When CH3CH(CH3)OH on Ru(0001) with 2.9 preadsorbed PF3 per nm² (supercell area of 1.02 nm²) is calculated with rev-vdW-DF2, the nearest surface Ru distance from adsorbate O is 2.23 Å, the adsorbate C–C bond length is 1.51 Å and the C–O bond length in the adsorbate is 1.48 Å.